Calculated properties

RbNaAl2Te4 (P4/nbm, #125) was studied in r²SCAN+rVV10, where its heat of formation equals -0.87 eV atom⁻¹.

La3Lu5Pd4 (P4/mmm) was studied in DFT-r2SCAN, where its heat of formation equals -0.60 eV atom⁻¹.

Within r²SCAN+rVV10, Cd4BeSe5 (I-4, #82) is found to have a heat of formation of -0.76 eV atom⁻¹.

Within DFT-r2SCAN, LaTaO4 (lanthanum orthotantalate) (C2/c, #15) is found to have a heat of formation of -3.50 eV atom⁻¹.

Within r²SCANh, Li2Cu7V3Te12 (Cmm2, #35) is found to have a heat of formation of -0.41 eV atom⁻¹.

Within DFT (LDA), YCuZn12 (Fm-3c, #226) is found to have a heat of formation of -0.22 eV atom⁻¹.

Li4AgAuSb2 (P-4m2, #115) was studied in DFT-r2SCAN, where its heat of formation equals -0.54 eV atom⁻¹.

CsKPdC2 (P41212) was studied in DFT-r2SCAN, where its heat of formation equals -0.03 eV atom⁻¹.